r2SCAN gives a (100)-oriented surface of SrRhGa3 in I4mm (film thickness 8.7 Å) a calculated band gap of 0.00 eV.
r2SCAN gives a (10-10)-oriented surface of Pd2Bi in P-62m (film thickness 6.7 Å) a calculated band gap of 0.00 eV. In experiments on bulk Pd2Bi (phase not stated), the band gap is 0 eV (a metal, no gap).
SOGGA gives a (010)-oriented surface of Sc6GeTe5 in C2/m (film thickness 12.2 Å) a calculated band gap of 0.00 eV.
PBEsol+DMFT gives Nb3VTe8 in R-3m (remark: not the ground state) a calculated band gap of 0.00 eV.
r2SCAN+rVV10 gives NbMo in Fd-3m a calculated band gap of 0.00 eV.
PBEsol gives the (010) surface of PbSn5Te6 in C2/m (6.7 Å film) a calculated band gap of 0.00 eV.
HSE06 predicts that a (11-20)-oriented surface of CoAg2Cu in R3m (film thickness 6.8 Å) has a calculated band gap of 0.00 eV.
PBEsol gives a (100)-oriented surface of Ni2MnGa in I4/mmm (film thickness 7.5 Å) a calculated band gap of 0.00 eV. As measured, bulk Ni2MnGa (phase not stated) has a band gap of 0 eV (metallic, no gap).